Computed values

MACE-MPA-0 (machine-learned potential) run on GaAlIn2O6 in Cm (remark: doubtful: the cell and its end members may not have kept one structure) finished: ΔH_mix relative to GaAl3O6 (Cm) and GaIn3O6 (Cm) = 71.38 meV atom⁻¹